{"formula": "(131) Mn₂Rh surface", "sg": "Cmcm, No. 63", "xc": "DFT (r2SCAN)", "electron work function [eV]": 4.58}
{"formula": "(101̄7) YHfN₂ surface", "sg": "R3̄m, No. 166", "xc": "DFT (r2SCAN)", "electron work function [eV]": 2.59}
{"formula": "(013) Fe₃GaAl₂ surface", "sg": "Pmmm, No. 47", "xc": "DFT (r2SCAN)", "electron work function [eV]": 4.55}
{"formula": "(210) WMo₃ surface", "sg": "Fm3̄m, No. 225", "xc": "DFT (r2SCAN)", "electron work function [eV]": 4.14}
{"formula": "RbCu2S3", "sg": "Cmcm", "case": "(150) surface", "xc": "DFT (r2SCAN)", "electron work function [eV]": 4.00}
{"formula": "(101) ThNi₅P₂ surface", "sg": "Immm, No. 71", "case": "spin polarization neglected", "xc": "DFT (r2SCAN)", "electron work function [eV]": 4.62}
{"formula": "(010) MnPd₆Zn₅ surface", "sg": "Cmmm, No. 65", "xc": "DFT (r2SCAN)", "electron work function [eV]": 4.43}
{"formula": "(110) Sc₅Te₄ surface", "sg": "I4/m, No. 87", "xc": "DFT (r2SCAN)", "electron work function [eV]": 3.30}
{"formula": "(101) ErNiGeSi₂ surface", "sg": "Cmmm, No. 65", "case": "spin polarization neglected", "xc": "DFT (r2SCAN)", "electron work function [eV]": 4.05}
{"formula": "(041) NaPtPb₂ surface", "sg": "Cmcm, No. 63", "xc": "DFT (r2SCAN)", "electron work function [eV]": 3.44}
{"formula": "MnVTe3", "sg": "P-31c", "case": "(0001) surface", "xc": "DFT (r2SCAN)", "electron work function [eV]": 4.55}
{"formula": "V2Mn4Al3", "sg": "P-3m1", "case": "(01-12) surface", "xc": "DFT (r2SCAN)", "electron work function [eV]": 3.78}
{"formula": "(210) Zr₄TaAl₃ surface", "sg": "I4/mcm, No. 140", "xc": "DFT (r2SCAN)", "electron work function [eV]": 4.03}
{"formula": "CaPtSb", "sg": "Pnma", "case": "(201) surface", "xc": "r2SCAN+rVV10", "electron work function [eV]": 3.49}
{"formula": "(210) Sr₂NiNbO₆ surface", "sg": "Fm3̄m, No. 225", "xc": "DFT (r2SCAN)", "electron work function [eV]": 5.21}
{"formula": "(001) LaTi₂Rh₂ surface", "sg": "I4/mmm, No. 139", "xc": "DFT (r2SCAN)", "electron work function [eV]": 2.77}